DFT results

PBEsol gives MoPd<sub>6</sub>Al [P4/mmm, no. 123] a lowest optical phonon frequency at Γ (imaginary shown as negative) of 105.4 1/cm.